Calculated properties

At the LAK with a full core hole on r2SCAN geometries level, an O atom (neighbours Ga at 1.83 Å (which has 4 O), Ga at 1.88 Å (4 O), Zn at 2.07 Å (5 O); 3.77 Å from the defect) at an O vacancy (charge 0; the missing O was bonded to 1 In, 2 Ga and 1 Zn; nearest metals Zn at 1.5 Å, Ga at 1.7 Å, Ga at 2.3 Å, In at 2.4 Å and Ga at 3.7 Å) in low-density non-crystalline InGaZnO4 (mass density 5.53 g/cm³) (remark: such values missed their lab check; a learned potential made the glass) shows an O K-edge XAS onset shift vs. the same atom in the defect-free structure of -0.47 eV and a shift in the center of gravity of the O K-edge absorption relative to the same atom without the defect of 0.09 eV.